Calculated properties

An O atom (bonded to 2 In and 2 Zn; 2.77 Å from the defect) at interstitial H (charge +1; as a hydroxyl; nearest metals In at 2.5 Å, In at 2.6 Å, In at 2.7 Å, Ga at 2.7 Å and Zn at 3.0 Å) in amorphous multicomponent oxide with In, Ga and Zn cations in a mole ratio of 5:1:6 was studied in DFT (r2SCAN) (remark: such values missed their lab check; a learned potential made the glass; the sign means little, as η is near 1), where its quadrupole coupling C_Q of ¹⁷O equals 2.15 MHz and its field-gradient asymmetry η equals 0.92. Within one-shot HSE06 on r2SCAN+rVV10 orbitals and geometries, a slab model of the orthorhombic Pca21 Hf0.5Zr0.5O2 (100) surface (free-standing, 6 cation layers) (polar axis c, Hf and Zr in alternate planes, 1×2 cell, bare, doped with 1 N for O and 1 F for O per 51 Å² cell, dopants in the middle layers) (remark: not checked against measurements; the doped film is only metastable; the k-mesh can miss a band edge) is found to have an ionisation energy (face with the higher vacuum level before doping) of 8.05 eV, an ionisation energy (face with the lower vacuum level before doping) of 8.30 eV, an electron affinity (face with the higher vacuum level before doping) of 2.96 eV, an electron affinity (face with the lower vacuum level before doping) of 3.21 eV and a computed band gap (counting any surface states) of 5.09 eV. Within hybrid DFT (HSE06), interstitial oxygen in amorphous indium gallium oxide (In:Ga = 1:5) (mean over 3 sites with 1 In + 2 Ga around the defect's anion, Fermi level at the conduction band minimum, against ½O2) (remark: a learned potential made the glass; not checked against measurements, and a related check on crystals missed) is found to have a formation energy (charge -2) of -1.69 eV. Within r2SCAN with semicore states, an O atom (bonded to 4 In at 2.08 to 2.33 Å) in amorphous In-Ga oxide (In:Ga = 2:1) (defect-free, quenched sample 8) (remark: such values missed their lab check; a learned potential made the glass) is found to have a quadrupole coupling C_Q of ¹⁷O of 3.05 MHz. a near-interface Ge vacancy in SiO2/Si0.5Ge0.5(001) (Si0.5Ge0.5 pseudomorphic to Si) (distance into Si0.5Ge0.5 from interface 2: 6.2 Å, first coordination shell of 2 Ge and 2 Si) was studied in DFT (r2SCAN) (remark: one site in one model; not converged with the cell's size; the same calculation in HSE06 missed its lab check), where its transition level above valence band of Si0.5Ge0.5 (-1/-2) equals 0.29 eV. a single Co adatom at a densely packed step edge of Ni(100) was studied in transition-state theory on RPBE (remark: the same calculation in r2SCAN+rVV10 missed its lab check on barriers), where its rate per path of hopping on the terrace (25 °C) equals 0.47 s⁻¹, its rate per path of hopping on the terrace (100 °C) equals 190 s⁻¹, its rate per path of hopping on the terrace (250 °C) equals 180000 s⁻¹ and its rate per path of hopping on the terrace (400 °C) equals 8.2e+06 s⁻¹. The etch step (*O)SnF3 + HF(g) → *OH + SnF4(g) (HF breaking the last Sn-O back bond; once the site has reacted with 2 HF; Sn in place of the reacting Si atom; the site also has a dative bond to *OH) on OH-terminated SiO2(101) (α-cristobalite, single silanols, 4.9 OH nm⁻²) (in-plane cell area of 1.63 nm²) was studied in r2SCAN+rVV10 (remark: this method missed its lab check on barriers), where its activation barrier (from the adsorbed state) equals 0.84 eV, its transition-state energy (relative to the separated reactants) equals 0.14 eV, its reverse barrier (from an intermediate) equals 0.28 eV and its overall barrier (largest rise from any state to a later one, desorption included) equals 1.83 eV. A Sb substitutional on Se (Sb_Se) in triclinic Ge4Se3S [P-1] (ordered alloy, Wyckoff position 2i, coordinated by 3 Ge at an average distance of 2.57 Å) was studied in r2SCAN+rVV10, where its distance from the Sb atom to its nearest neighbour, Ge (charge 0) equals 2.71 Å, its displacement of the Sb atom from the lattice site (charge 0) equals 0.15 Å, its distance from the Sb atom to its nearest neighbour, Ge (charge -1) equals 2.69 Å and its displacement of the Sb atom from the lattice site (charge -1) equals 0.16 Å. Cl on As's site in zinc-blende GaAs [F-43m] (net spin 0 μB at charge +2 and 1 μB at charge +1) was studied in HISS (remark: one charge is never the lowest (negative U)), where its mass-weighted displacement ΔQ between the charge states (+2/+1) equals 4.49 amu^½ Å and its largest displacement of an atom between the charge states (+2/+1) equals 0.58 Å. Interstitial B in orthorhombic Sb2Se3 [Pnma] was studied in r2SCAN+rVV10 with HSE06 band edges (remark: a lower state may be missing; unreliable, as a larger cell changes the relaxation energy greatly), where its relaxation energy (hole capture at charge +2) equals 0.28 eV and its mean phonon energy (hole capture at charge +2) equals 11 meV. the reaction RuCl4(g) + Si2Cl6(g) → Ru(SiCl3)Cl3(g) + SiCl4(g) was studied in ωB97X-D3(BJ) (remark: a ground state's spin is unsure), where its Ru-Cl distance (reacting bond in the first reactant) equals 2.16 Å, its Ru-Cl Mayer bond order (reacting bond in the first reactant) equals 1.10 and its Hirshfeld charge on the Ru in the first reactant equals 0.51 e. Within DD-PBE0, amorphous InGaZnO4 with one O atom replaced by F (O site originally coordinated by Ga (1.86 Å), Zn (1.97 Å) and In (2.21 Å)) (remark: a learned potential made the glass; not checked against measurements; one site in one model; includes a lasting rearrangement of the glass) is found to have a Fermi level, counted upwards from the conduction band minimum, at which the ion takes two electrons and parts into a neutral O vacancy and a distant ion (charge +1) of 0.21 eV. Within RPBE//r2SCAN+rVV10, the etch step (*N)2(*NH)SiF + HF(g) + NH3(g) → (*N)(*NH)SiF2 + *NH + NH3(g) (HF breaking the Si-N back bond (to *N), with NH3 as the proton's relay) on β-Si3N4(0001) with 6.0 NH2 and 6.0 NH per nm² (1.50 nm² cell) (remark: r2SCAN+rVV10 missed its lab check on barriers; a higher saddle may lie on the way; the saddle covers only a later part of the step; the saddle covers only part of the step) is found to have a reverse barrier (from the adsorbed products) of 0.07 eV. Within HSE06 on r2SCAN geometries, an H atom (of a hydroxyl; nearest O at 0.978 and 2.13 Å; its O has In at 2.23 Å (which has 4 O), In at 2.28 Å (6 O), In at 2.40 Å (6 O)) at an O vacancy holding two H (charge +2; as one H on metal and a hydroxyl; the missing O was bonded to 2 In and 1 Ga; nearest metals Ga at 1.8 Å, In at 2.1 Å, In at 2.5 Å, Ga at 2.9 Å and Zn at 3.1 Å) in amorphous multicomponent oxide with In, Ga and Zn cations in a mole ratio of 2:3:1 (remark: such values missed their lab check, which had only other elements; a learned potential made the glass) is found to have a quadrupole coupling C_Q of ²H of 0.262 MHz and a field-gradient asymmetry η of 0.04. Within harmonic transition-state theory on r2SCAN+rVV10//rev-vdW-DF2, the reaction CH2CH(CH2)O* → CH2CHCH2* + O* on Rh(100) (remark: the same calculation in rev-vdW-DF2 missed its lab check on barriers) is found to have a log10 of the forward rate constant in s⁻¹ (200 °C) of 6.5, a log10 of the forward rate constant in s⁻¹ (300 °C) of 7.8, a log10 of the forward rate constant in s⁻¹ (400 °C) of 8.7 and a log10 of the backward rate constant in s⁻¹ (300 °C, per site at unit coverages) of -0.7. MoO2Cl2 + Ga(CH3)3 → MoO2(CH3)Cl + Ga(CH3)2Cl (gas-phase ligand exchange) was studied in r2SCAN-D4//ωB97X-D3(BJ) (remark: not checked against measurements), where its reaction enthalpy at 298 K equals -26.6 kJ/mol. Within hybrid DFT (HSE06), C substituting for Si close to the interface between SiO2 and 4H-SiC(1-100) (site in the amorphous SiO2 film, 0.3 Å off interface 1, bonds to 1 carbon and 3 oxygen) (remark: one site in one model; one charge is only metastable; involves a charge that breaks a bond of the interface's own; this method missed its lab check) is found to have a transition level above valence band of 4H-SiC (0/-1) of 3.97 eV, a transition level below conduction band of 4H-SiC (0/-1) of -0.83 eV, a transition level above valence band of amorphous SiO2 (0/-1) of 6.12 eV and a transition level below conduction band of amorphous SiO2 (0/-1) of 1.35 eV. Within PBEsol ΔSCF on r2SCAN+rVV10 geometries, a surface O atom (bonded to H and 2 Zr; 0.1 Å above the adsorbate-free surface's top heavy atom) beside reacted CF3COOH (split into C2F3O2 (on Zr) and H (on O)) on bare monoclinic ZrO2(-111) (coverage 0.75 per nm²) (remark: its lab check passed, but had no case like this; other products may be lower) is found to have a core-level O 1s binding energy (from the vacuum level of the adsorbate-free surface, calibrated to one measured line) of 536.83 eV and a core-level O 1s binding-energy shift (relative to the substrate's own line) of 1.49 eV. Within optB88-vdW//rev-vdW-DF2, the Si3H8* → SiH3SiH2SiH2* + H* step on a CoSi(100) slab with Co/Si termination and 3.2 Me-amd per nm² already adsorbed (1.56 nm² cell, Me-amd: N,N'-dimethylacetamidinate) (remark: not checked against measurements; it may split as it lands; the layer rearranges into a lower form than its reference; the layer has a lower arrangement that the search missed) is found to have a reaction energy (each species adsorbed separately) of -0.35 eV. The etch step F2(g) → F (on a further I) + F (on a further I), with none of the surface's bonds parted, and I-I formed (the first reaction of F2 near the Ge-Ge dimer bond of (*Ge)2(*GeI)GeI) on I/Ge(100)-(2×1) with I-Ge-Ge-I dimers (in-plane cell area of 1.28 nm²) was studied in HSE06-D3(BJ)//r2SCAN+rVV10 (remark: not checked against measurements), where its reaction energy (from the separated reactants to the product) equals -1.58 eV. Within LC-ωPBE-D3(BJ)/SMD//B3LYP-D4, the aqueous Sn(OH)2F-OSn(OH)3 + HCl reaction (Sn–O cleavage, SnO2 cluster model) (3 extra explicit H2O, [preassociated etchant] = 1 M, via initial coordination of the entering group to the metal) (remark: this method missed its lab check; the change with temperature is unreliable; the metal has fewer neighbors than in many solids, so may react far more easily than its film; the metal may hold too few waters; ωB97M-V's barriers on metals are below measured ones; forms with a further bridge, which can be much lower, were left out) is found to have a log10 of the Eyring rate per bond in s⁻¹ (80 °C, 1 mol/L of preassociated etchant) of 5.3. Within rev-vdW-DF2 with spin-orbit coupling, AcBbA BcCaB-stacked bilayer In2S3 (α-In2Se3 structure) with the tetrahedral sides facing each other (P = 1 GPa along the layer normal, ABC notation starting at the bottom, uppercase for anion sites) (remark: not checked against measurements; a layer's own planes slip at some shifts, so it may keep its form only by symmetry) is found to have a valence band maximum relative to the vacuum above (at 0.29 of the way from Γ to M) of -7.189 eV, a share of the valence band maximum on layer 1 from the bottom of 98 %, a share of the valence band maximum on layer 2 from the bottom of 2 %, a conduction band minimum relative to the vacuum above (at Γ) of -6.292 eV, a share of the conduction band minimum on layer 1 from the bottom of 47 % and a share of the conduction band minimum on layer 2 from the bottom of 53 %. fcc Cu Σ5(310)[001] STGB (Ag on a host site at the boundary) (boundary area 0.20 nm² per silver atom, laterally clamped tension normal to the boundary at 0 K, bicrystal with 40 sites, least width 3.6 Å, boundary spacing 12 Å, clean bicrystal length as gauge length, tension counted positive) was studied in DFT (r2SCAN), where its normal stress (at 0% strain) equals -1.5 GPa, its normal stress (at 3% strain) equals 3.8 GPa, its normal stress (at 6% strain) equals 8.1 GPa, its normal stress (at 9% strain) equals 11.4 GPa, its normal stress (at 12% strain) equals 14.2 GPa and its normal stress (at 15% strain) equals 16.4 GPa. the reactant complex of the gas-phase abstraction Cu(Me-amd) + NH2 → Cu(CH3NC(CH2)NCH3) + NH3 (doublet; Me-amd: N,N'-dimethylacetamidinate) was studied in ωB97X-D3(BJ), where its C-H distance (bond that the reaction breaks) equals 1.10 Å, its C-H Mayer bond order (bond that the reaction breaks) equals 0.94, its N-H distance (bond that the reaction forms) equals 6.16 Å and its N-H Mayer bond order (bond that the reaction forms) equals 0.00.